the 180° domain wall on (100) in polar orthorhombic (Pca21) HfO2, with the tetragonal pattern kept and the polar layers shifted by half a cell, strained across the polar axis by 0% along a and -1.5% along b
functional: DFT (r2SCAN)
remark: not checked against measurements; the functionals may have ended in unlike forms of the wall
domain wall energy per unit area: 458.2 mJ/m²

180° domain wall on the (010) plane of Pca2_1 Hf0.5Zr0.5O2, with the tetragonal pattern kept and the polar layers shifted by half a cell, cations ordered in planes that alternate along a
functional: LDA on r²SCAN+rVV10 geometries
remark: not checked against measurements
domain wall energy per unit area: 344.2 mJ/m²
DW motion barrier for a uniform one-step displacement of the whole wall, O confined to its cation tetrahedron: 95.9 mJ/m²